Simulation summary

Ge₃Pt₄Se₄Sn [P1] was studied in rMS-RPBEl (remark: doubtful: it includes the strain energy of another functional's geometry), where its energy of mixing from PtSnSe and PtGeSe in the Pca21 structure equals 17.20 meV/atom. GePt₄Se₄Sn₃ [P1] was studied in HSE06, where its energy of mixing from PtSnSe and PtGeSe in the Pca21 structure equals 16.35 meV/atom.